Task: estimate the harmonic transition-state theory on rev-vdW-DF2 result for the step MoF6* + B* → MoF5* + BF* on Mo(110) with a preadsorbed B coverage of 23.2 nm⁻² (1.12 nm² cell) (remark: this method missed its lab check on clean surfaces' barriers; a ligand has nearly left the adsorbed molecule; only an estimate, as no saddle converged).
Answer: log₁₀(k_−1/s⁻¹), reverse step, per site with θ = 1 for each reacting adsorbate, T = 300 °C -3.3